Simulation summary

Sr₂Au₂BiAs (#51) by r²SCAN+rVV10 -> shear modulus 32 GPa, modulus of elasticity in tension 80 GPa
Co₆AgAl (#166) by DFT (r2SCAN) -> shear modulus 73 GPa, modulus of elasticity in tension 192 GPa